{"compound": "YAlO3", "space_group": "Pmc2_1", "system": "(010) face, 11.3 Å thick layer", "method": "SevenNet-l3i5 (machine-learned potential)", "specific surface energy [J/m²]": 1.20}